Computed values

Ga3LiSc2 (P3m1) was studied in HISS, where its volume equals 17.8 Å³ per atom.
LaLuO2 (R-3m) was studied in SevenNet-l3i5 (machine-learned potential), where its volume equals 15.3 Å³ per atom.
Within r2SCAN, Co4Ge4NbTa3 (P-43m) is found to have a density of 10.61 g/cm³, a mean distance to the nearest neighbour of 2.453 Å, a lattice constant a of 5.665 Å, a mean distance from Nb to its 4 nearest neighbours of 2.454 Å and a mean distance from Ta to its 4 nearest neighbours of 2.453 Å.
Within PET-OMat-S (machine-learned potential), Al4Ba2Ca2Ga3In (I4mm) is found to have a formation energy of -0.37 eV per atom.